Q: What does HSE06 give for Ti_Cu in hexagonal beta-CuCNS (1 in 8) (remark: doubtful: it includes the strain energy of another functional's geometry)?
A: The energy of substitution is 0.53 eV.

Task: estimate the r²SCAN result for Si_Bi in cubic Ag4BiSb (F-43m, No. 216) (1 in 4) (remark: doubtful).
Answer: energy of substitution 0.78 eV

Q: What does MS0 give for Ag_Mg (8-fold site) in tetragonal Mg4Sc5Au (P4/mmm, No. 123) (1 in 16) (remark: doubtful: it includes the strain energy of another functional's geometry)?
A: The energy of substitution is -0.63 eV.

Q: What does LDA give for Cd substituting for Au in Pt3Au2 (P-3m1) (1 in 14) (remark: doubtful: it includes the strain energy of another functional's geometry)?
A: The energy of substitution is -0.98 eV.